## ScFeRh2 (Fm-3m)
r2SCAN meta-GGA results
Bader partial charge averaged over Sc sites: 1.59 e
Bader partial charge averaged over Fe sites: 0.52 e
Bader partial charge averaged over Rh sites: -1.05 e

## tetragonal thallium calcium cadmium fluoride (Tl₂CaCdF₆) (No. 123)
r2SCAN meta-GGA results
per-atom electron population of the occupied F(2p) states: 5.7
barycentre of the filled part of the F 2p band referenced to the valence band edge E_v: -1.93 eV